Crystal; Symmetry; System; Functional; Quadrupole coupling eQVzz/h of ²⁷Al [MHz]; Net spin on the atom (in its Voronoi cell) [electrons]
wurtzite AlN; -; pair made of a Mg-for-Al substitution and an Y-for-Al substitution, charge +1, spin 1, about C1 symmetry, nucleus: Al with 4 N at 1.86 to 1.90 Å, 3.66 Å from the atom with the most spin; DD-PBE0 on HSE06 geometries; 4.85; -0.004
alpha-Al2O3; R-3c; C on Al's site next to La on Al's site, charge -2, spin 1/2, about C1 symmetry, nucleus: Al with 6 O at 1.78 to 2.05 Å, 2.8 Å from the atom with the most spin; PBEsol on HSE06 geometries; -4.58; 0.012